Y2Ni2Ga (Immm), (1 0 0) surface, 8.3 Å film by DFT-r2SCAN -> mean distance to the nearest neighbour 2.566 Å, distance between the film's outermost nuclei 6.346 Å, shortest distance between two atoms 2.357 Å